DFT results

formula & space group & method & result \\
\hline
Ti$_{2}$NbAu & P4/mmm, tetragonal & r2SCAN & states at Fermi level with spin-orbit coupling 1.07 per eV per atom \\
RbTbZnTe$_{3}$ & Cmcm, orthorhombic & r2SCAN+rVV10 & elastic constant (C44) 3.7 GPa; elastic constant (C55) 19.6 GPa; elastic constant (C66) 17.1 GPa \\
C$_{20}$H$_{25}$NO$_{4}$ & P1, triclinic & HSE06 & computed band gap 3.82 eV \\
Ca$_{2}$PtO$_{4}$ & Pbca, orthorhombic & r2SCAN & mean electron effective mass 2.30 m_e \\
Mg$_{3}$Pd$_{2}$AgIn$_{3}$ & P$\bar{6}$2m, hexagonal & r2SCAN & volume 19.1 Å³/atom \\
Ni$_{7}$GaP$_{2}$ & I4/mmm, tetragonal & r2SCAN & electrons per atom (filled shells, Ni 3d) 8.9; band centre from the Fermi level (filled shells, Ni 3d) -2.31 eV; electrons per atom (filled shells, Ga 4s) 1.3; band centre from the Fermi level (filled shells, Ga 4s) -7.77 eV; electrons per atom (filled shells, Ga 4p) 2.6; band centre from the Fermi level (filled shells, Ga 4p) -4.18 eV \\
Sc3Co2 & C2/m & r2SCAN & elastic constant (C11) 113 GPa; elastic constant (C12) 52.5 GPa; elastic constant (C13) 53.6 GPa; elastic constant (C22) 114 GPa; elastic constant (C23) 52.6 GPa; elastic constant (C33) 108 GPa \\
Na$_{3}$La$_{3}$ZrTe$_{8}$ & R$\bar{3}$m, rhombohedral & r2SCAN+rVV10 & quadrupole coupling size (La) 13.0 MHz; highest NQR line (La) 2.78 MHz; field gradient Vzz (Zr) -1.05 ×10²¹ V/m²; field gradient's asymmetry (Zr) 0.00; quadrupole coupling size (Zr) 4.46 MHz; highest NQR line (Zr) 1.34 MHz \\
Sr$_{2}$In$_{3}$Al & P3m1, trigonal & r2SCAN & mean Bader basin volume (Sr) 20.5 Å³; mean Bader basin volume (In) 34.5 Å³; mean Bader basin volume (Al) 27.4 Å³ \\
Au$_{5}$InSi & P4/mmm, tetragonal & r2SCAN & volume 18.1 Å³/atom \\
CeGdO$_{2}$I$_{2}$ & P4mm, tetragonal & r2SCAN+rVV10 & energy above hull 8 meV/atom; cohesive energy 5.86 eV/atom; density 6.49 g/cm³; formation energy with spin-orbit coupling -2.976 eV/atom \\
C24H35I2NO5 & P1 & r2SCAN+rVV10 shifted to the HSE06 gap & refractive index at long wavelengths 1.68; electronic permittivity 2.83; refractive index at 589 nm 1.71; birefringence at long wavelengths 0.144; birefringence at 589 nm 0.171; Abbe number 29 \\